Computed values

amorphous-phase InGaZnO4, Ga atom (bonded to 4 O; 2.80 Å from the defect) at interstitial H (charge +1; as a hydroxyl; nearest metals Ga at 2.4 Å, In at 2.6 Å, Ga at 2.8 Å, Ga at 2.9 Å and Zn at 3.0 Å) | r2SCAN meta-GGA (remark: not checked against measurements; a learned potential made the glass; includes a lasting rearrangement of the glass; without the cell's charged background, about 0.2 eV higher per unit of positive charge; with the core hole its sign may differ) | initial-state chemical shift of the Ga 1s binding energy from its mean in the defect-free film -0.22 eV | initial-state chemical shift of the Ga 1s XPS binding energy from the same atom's defect-free value 0.09 eV